Calculated properties

TiSi2 (Fddd, no. 70), F at an interstitial site, other low-energy F position, neighbors Si ×2 and Ti ×1, 1.14 Å to the nearest regular Si lattice site, off-site host Si / DFT-r2SCAN / shortest F-Si distance 1.77 Å / shortest F-Ti distance 2.26 Å / distance of F from the nearest vacated Si site 1.4 Å
interstitial F at the Σ11 (113)[1-10] symmetric tilt grain boundary in fluorite CoSi2, GB solute coverage = 2.13 atoms nm⁻² / DFT-r2SCAN / shortest F-Si distance 1.75 Å / expansion normal to the boundary, relative to the clean one 0.01 Å